Computed values

We ran PBE on the (112) surface of La2Sb (I4/mmm) and found that its γ_surf is 0.71 J/m2.

We ran PBEsol against the same mixture on the Ba-Ni-Sn compound BaNiSn3 (I4mm) (compare: mixture) and found that its PBEsol energy relative to the mixture of competing phases is -39 meV atom⁻¹.

We ran r2SCAN+rVV10 on the (110) face of Ti-Rh compound Ti2Rh (I4/mmm) and found that its vacuum work function is 4.32 eV.

We ran r2SCAN+rVV10 on the Na-Ba-Sr-Pt compound NaBaSrPt (P3m1) and found that its ΔHf is -0.45 eV per atom.

When the thallium lanthanum iodide TlLaI4 (C2/m) is calculated with r2SCAN+rVV10, the cell volume per atom is 46.0 Å3/atom.

When the (101) face of La-Mg-Sn compound LaMgSn (Pnma) is calculated with RPBE (remark: on (101), next to La and Mg), the activation barrier Ea for N2(ads) dissociation calculated with the RPBE functional is 0.93 eV.

We ran PBE on LaPt (P63/mmc) and found that its magnetic moment is 0.00 μ_B/atom.

We ran r2SCAN+rVV10 on the thallium tin fluoride TlSnF7 (P21) and found that its ΔHf is -2.42 eV per atom.